Computed values

non-crystalline In–Ga–Zn oxide with [In]:[Ga]:[Zn] = 10:1:1, O atom (neighbours In at 2.08 Å (which has 6 O), In at 2.12 Å (5 O), In at 2.17 Å (5 O)), defect-free, melt-quenched sample 4, broadened by 1 eV, energy scale aligned to the experimental peak of ZnO by r2SCAN with half a core hole (remark: not checked against measurements; a learned potential made the glass) → peak cross-section of the O K-edge absorption (1st of 4 peaks) 1.30 Mb, peak cross-section of the O K-edge absorption (2nd of 4 peaks) 0.74 Mb, peak cross-section of the O K-edge absorption (3rd of 4 peaks) 0.71 Mb, peak cross-section of the O K-edge absorption (4th of 4 peaks) 0.67 Mb
a-InGaZnO<sub>4</sub> obtained at a quenching rate of 270 K ps⁻¹, O atom (neighbours Zn at 1.88 Å (which has 4 O), Zn at 1.92 Å (4 O), Zn at 1.98 Å (4 O), Zn at 2.14 Å (5 O); 3.51 Å from the defect) at an O vacancy (charge 0; the missing O was bonded to 1 In, 1 Ga and 2 Zn; nearest metals Zn at 1.7 Å, Zn at 1.7 Å, Ga at 1.7 Å, In at 2.4 Å and In at 3.4 Å), broadening = 1 eV, energy calibrated to expt. ZnO peak by r2SCAN with a full core hole (remark: not checked against measurements; a learned potential made the glass; includes a lasting rearrangement of the glass) → peak cross-section of the O K-edge absorption (1st of 3 peaks) 1.13 Mb, peak cross-section of the O K-edge absorption (2nd of 3 peaks) 0.80 Mb, peak cross-section of the O K-edge absorption (3rd of 3 peaks) 0.46 Mb
amorphous In-Ga oxide (In:Ga = 3:1), O atom (neighbours Ga at 1.82 Å (which has 4 O), In at 2.19 Å (6 O), In at 2.31 Å (6 O), In at 2.41 Å (6 O)), defect-free, quenched sample 3, 1 eV broadening, energy scale calibrated to ZnO's measured peak by LAK with a full core hole on r2SCAN geometries (remark: not checked against measurements; a learned potential made the glass) → peak cross-section of the O K-edge absorption (1st of 4 peaks) 1.37 Mb, peak cross-section of the O K-edge absorption (2nd of 4 peaks) 0.84 Mb, peak cross-section of the O K-edge absorption (3rd of 4 peaks) 0.60 Mb, peak cross-section of the O K-edge absorption (4th of 4 peaks) 0.43 Mb
non-crystalline In–Ga–Zn oxide with [In]:[Ga]:[Zn] = 3:1:1, mean spectrum of 8 random O atoms, defect-free, melt-quenched sample 4, broadened by 1 eV, energy scale aligned to the experimental peak of ZnO by LAK with a full core hole on r2SCAN geometries (remark: not checked against measurements; a learned potential made the glass) → peak cross-section of the O K-edge absorption (1st of 2 peaks) 0.88 Mb, peak cross-section of the O K-edge absorption (2nd of 2 peaks) 0.84 Mb
amorphous In-Ga-Zn oxide (In:Ga:Zn = 3:1:2), O atom (of a hydroxyl; neighbours Zn at 1.97 Å (which has 5 O), In at 2.31 Å (5 O), In at 2.34 Å (5 O); H at 0.998 Å; 1.0 Å from the defect) at interstitial H (charge +1; as a hydroxyl; nearest metals Zn at 2.3 Å, Zn at 2.3 Å, In at 2.6 Å, In at 2.9 Å and In at 3.0 Å), 1 eV broadening, energy scale calibrated to ZnO's measured peak by r2SCAN with half a core hole (remark: not checked against measurements; a learned potential made the glass) → peak cross-section of the O K-edge absorption (1st of 4 peaks) 0.86 Mb, peak cross-section of the O K-edge absorption (2nd of 4 peaks) 1.11 Mb, peak cross-section of the O K-edge absorption (3rd of 4 peaks) 1.26 Mb, peak cross-section of the O K-edge absorption (4th of 4 peaks) 0.43 Mb
amorphous In-Ga-Zn oxide (In:Ga:Zn = 5:1:6), O atom (neighbours Ga at 1.94 Å (which has 5 O), Zn at 1.99 Å (5 O), In at 2.07 Å (6 O), In at 2.20 Å (5 O)), defect-free, quenched sample 3, rearranged to a lower form, 1 eV broadening, energy scale calibrated to ZnO's measured peak by r2SCAN with a full core hole (remark: not checked against measurements; a learned potential made the glass) → peak cross-section of the O K-edge absorption (1st of 2 peaks) 0.84 Mb, peak cross-section of the O K-edge absorption (2nd of 2 peaks) 0.92 Mb
non-crystalline In–Ga–Zn oxide with [In]:[Ga]:[Zn] = 2:1:2, O atom (neighbours Zn at 1.92 Å (which has 4 O), Zn at 1.94 Å (4 O), In at 2.01 Å (4 O); 3.12 Å from the defect) at an O vacancy (charge +2; the missing O was bonded to 3 In; nearest metals In at 2.5 Å, In at 2.5 Å, In at 2.5 Å, In at 3.3 Å and Zn at 3.4 Å), broadening = 1 eV, energy calibrated to expt. ZnO peak by r2SCAN with half a core hole (remark: not checked against measurements; a learned potential made the glass; includes a lasting rearrangement of the glass) → peak cross-section of the O K-edge absorption (the only peak) 1.04 Mb
amorphous In-Zn oxide (In:Zn = 1:1), O atom (neighbours Zn at 1.94 Å (which has 4 O), Zn at 2.06 Å (4 O), Zn at 2.16 Å (5 O), Zn at 2.19 Å (5 O), In at 2.36 Å (6 O)), defect-free, quenched sample 3, 1 eV broadening, energy scale calibrated to ZnO's measured peak by r2SCAN with half a core hole (remark: not checked against measurements; a learned potential made the glass) → peak cross-section of the O K-edge absorption (1st of 3 peaks) 1.12 Mb, peak cross-section of the O K-edge absorption (2nd of 3 peaks) 0.90 Mb, peak cross-section of the O K-edge absorption (3rd of 3 peaks) 0.48 Mb
non-crystalline In–Ga–Zn oxide with [In]:[Ga]:[Zn] = 1:3:2, O atom (neighbours Zn at 1.89 Å (which has 4 O), In at 2.03 Å (6 O), In at 2.18 Å (5 O)), defect-free, melt-quenched sample 1, broadened by 1 eV, energy scale aligned to the experimental peak of ZnO by LAK with a full core hole on r2SCAN geometries (remark: not checked against measurements; a learned potential made the glass) → peak cross-section of the O K-edge absorption (1st of 3 peaks) 0.85 Mb, peak cross-section of the O K-edge absorption (2nd of 3 peaks) 0.77 Mb, peak cross-section of the O K-edge absorption (3rd of 3 peaks) 0.74 Mb
non-crystalline In–Ga–Zn oxide with [In]:[Ga]:[Zn] = 1:1:2, O atom (neighbours Ga at 1.81 Å (which has 4 O), Zn at 2.04 Å (4 O), In at 2.13 Å (5 O)), defect-free, melt-quenched sample 2, broadened by 1 eV, energy scale aligned to the experimental peak of ZnO by r2SCAN with a full core hole (remark: not checked against measurements; a learned potential made the glass) → peak cross-section of the O K-edge absorption (1st of 3 peaks) 0.83 Mb, peak cross-section of the O K-edge absorption (2nd of 3 peaks) 0.91 Mb, peak cross-section of the O K-edge absorption (3rd of 3 peaks) 0.40 Mb
amorphous In-Ga-Zn oxide (In:Ga:Zn = 2:2:1), O atom (neighbours Ga at 1.86 Å (which has 5 O), Ga at 1.88 Å (4 O), Zn at 2.13 Å (5 O)), defect-free, quenched sample 2, 1 eV broadening, energy scale calibrated to ZnO's measured peak by LAK with a full core hole on r2SCAN geometries (remark: not checked against measurements; a learned potential made the glass) → peak cross-section of the O K-edge absorption (1st of 4 peaks) 0.84 Mb, peak cross-section of the O K-edge absorption (2nd of 4 peaks) 1.14 Mb, peak cross-section of the O K-edge absorption (3rd of 4 peaks) 0.86 Mb, peak cross-section of the O K-edge absorption (4th of 4 peaks) 0.38 Mb
amorphous In-Ga-O with In:Ga = 1:1, O atom (neighbours Ga at 1.81 Å (which has 4 O), Ga at 1.83 Å (4 O), In at 2.19 Å (6 O); 1.63 Å from the defect) at an O vacancy (charge +2; the missing O was bonded to 1 In and 3 Ga; nearest metals In at 2.0 Å, Ga at 2.3 Å, Ga at 2.5 Å, Ga at 2.6 Å and Ga at 2.9 Å), broadening = 1 eV, energy calibrated to expt. ZnO peak by LAK with a full core hole on r2SCAN geometries (remark: not checked against measurements; a learned potential made the glass) → peak cross-section of the O K-edge absorption (1st of 6 peaks) 0.95 Mb, peak cross-section of the O K-edge absorption (2nd of 6 peaks) 0.87 Mb, peak cross-section of the O K-edge absorption (3rd of 6 peaks) 0.79 Mb, peak cross-section of the O K-edge absorption (4th of 6 peaks) 0.53 Mb, peak cross-section of the O K-edge absorption (5th of 6 peaks) 0.51 Mb, peak cross-section of the O K-edge absorption (6th of 6 peaks) 0.53 Mb
amorphous In-Ga-Zn oxide (In:Ga:Zn = 5:1:3), O atom (neighbours Zn at 1.84 Å (which has 3 O), Zn at 2.01 Å (5 O), In at 2.18 Å (6 O), In at 2.22 Å (6 O); 3.13 Å from the defect) at an O vacancy (charge +2; the missing O was bonded to 1 Ga and 2 Zn; nearest metals Zn at 2.4 Å, Zn at 2.5 Å, Ga at 2.7 Å, In at 2.9 Å and Ga at 3.4 Å), 1 eV broadening, energy scale calibrated to ZnO's measured peak by LAK with a full core hole on r2SCAN geometries (remark: not checked against measurements; a learned potential made the glass) → peak cross-section of the O K-edge absorption (1st of 3 peaks) 0.74 Mb, peak cross-section of the O K-edge absorption (2nd of 3 peaks) 0.87 Mb, peak cross-section of the O K-edge absorption (3rd of 3 peaks) 0.64 Mb
glassy In<sub>2</sub>O<sub>3</sub>, O atom (neighbours In at 2.08 Å (which has 6 O), In at 2.13 Å (6 O), In at 2.27 Å (5 O), In at 2.29 Å (6 O)), defect-free, melt-quenched sample 4, broadened by 1 eV, energy scale aligned to the experimental peak of ZnO by LAK with a full core hole on r2SCAN geometries (remark: not checked against measurements; a learned potential made the glass) → peak cross-section of the O K-edge absorption (1st of 3 peaks) 1.23 Mb, peak cross-section of the O K-edge absorption (2nd of 3 peaks) 0.54 Mb, peak cross-section of the O K-edge absorption (3rd of 3 peaks) 0.87 Mb
non-crystalline In–Ga–Zn oxide with [In]:[Ga]:[Zn] = 1:2:1, O atom (neighbours Ga at 1.87 Å (which has 5 O), Ga at 1.88 Å (5 O), Zn at 2.01 Å (5 O)), defect-free, melt-quenched sample 1, broadened by 1 eV, energy scale aligned to the experimental peak of ZnO by r2SCAN with a full core hole (remark: not checked against measurements; a learned potential made the glass) → peak cross-section of the O K-edge absorption (1st of 5 peaks) 0.79 Mb, peak cross-section of the O K-edge absorption (2nd of 5 peaks) 0.75 Mb, peak cross-section of the O K-edge absorption (3rd of 5 peaks) 1.09 Mb, peak cross-section of the O K-edge absorption (4th of 5 peaks) 0.59 Mb, peak cross-section of the O K-edge absorption (5th of 5 peaks) 0.43 Mb
non-crystalline In–Ga–Zn oxide with [In]:[Ga]:[Zn] = 4:1:1, O atom (neighbours In at 2.12 Å (which has 5 O), In at 2.15 Å (5 O), In at 2.17 Å (5 O), In at 2.20 Å (5 O)), defect-free, melt-quenched sample 1, broadened by 1 eV, energy scale aligned to the experimental peak of ZnO by r2SCAN with half a core hole (remark: not checked against measurements; a learned potential made the glass) → peak cross-section of the O K-edge absorption (1st of 2 peaks) 1.13 Mb, peak cross-section of the O K-edge absorption (2nd of 2 peaks) 1.08 Mb